r²SCAN+rVV10 with HSE06 band edges predicts that F substituting for Se in 2H-molybdenum diselenide (remark: The perfect crystal gains by a distortion that a defect or a carrier set off in another calculation, so it is probably unstable at 0 K, and these numbers are for the undistorted form) has a zero-phonon energy for electron capture at a centre of charge +1 of 0.84 eV, a structural relaxation energy after a defect of charge +1 captures an electron of 0.29 eV, an avg. phonon energy (e⁻ capture at q = +1) of 22 meV, a lower limit of the Huang-Rhys parameter for electron capture at q = +1 of 13.1, a classical nonradiative multiphonon (NMP) barrier for electron capture in charge state +1 of 0.26 eV and an emission peak energy for radiative electron capture in charge state +1 of 0.55 eV.